Task: estimate the DFT-HSE06 result for a V_Zn center in zinc selenide (ground-state configuration in each charge state) (remark: a charge isn't stable at this strain; not checked against measurements).
Answer: transition level above the valence band top at a hydrostatic volume change of +1.5% (-1/-2) 0.693 eV, transition level above the valence band top at +2% biaxial strain in the (001) plane in the most favourable orientation (-1/-2) 0.608 eV, transition level above the valence band top at -1% strain under uniaxial stress along [110] in the most favourable orientation (-1/-2) 0.651 eV and transition level above the valence band top at +1% strain under uniaxial stress along [110] in the most favourable orientation (-1/-2) 0.671 eV